Simulation summary

r2SCAN meta-GGA run on TaPd5Zn4 (P4/mmm), (110) surface, 8.0 Å film finished: E_surf = 1.74 J/m²
r2SCAN meta-GGA run on VW2MoSi8 (P4/mmm), Ge substituting for Si (next to 5 Si, 4 V and 1 W), 1 in 32 finished: average DOS within approximately ±0.4 eV of the Fermi level = 0.217 states/eV per atom